Calculated properties

compound  functional  ΔH_r at 298 K [eV]
reaction 1/3 [CuI]3(g) + 1/8 Si2H6(g) → Cu(s) + 1/4 SiI4(g) + 3/8 H2(g)  CCSD(T) with measured sublimation enthalpies  -0.17